DFT results

crystal	space group	case	theory	r2SCAN+rVV10 work of adhesion Wad with Zn(0001) [J/m²]	wetting ratio with the zinc (0001) surface calculated using r2SCAN with the rVV10 van der Waals correction
cubic Ni3Mo2P	P4332, cubic	-	r2SCAN+rVV10	3.17	2.67
tetragonal InAuNb6	P4/mmm, tetragonal	partner: Zn(0001), face: (1 0 0)	r2SCAN+rVV10	3.23	2.71
orthorhombic TaZrSi	Fmmm, orthorhombic	partner: Zn(0001)	r2SCAN+rVV10	3.86	3.24
ZrTa3W4	Im-3m	partner: Zn(0001)	r2SCAN+rVV10	3.48	2.93